Computed values

The neutral K vacancy (site 1 of 2) in K2TlSbCl6 (#146) (cell size N_atoms = 30) was studied in r2SCAN (remark: doubtful: the moment doesn't fit the electron count, so bands are partly filled on this k-mesh), where its net spin moment of the cell equals 0.778 μB and its largest spin moment on one atom equals 0.156 μB.